According to DFT-r2SCAN, MnTa2O6 [P42/mnm] has a theoretical energy gap of 1.70 eV.
At the DFT-r2SCAN level, the (010) surface plane of Er2SbSe [Pmmn] shows a γ_surf of 0.53 J/m^2.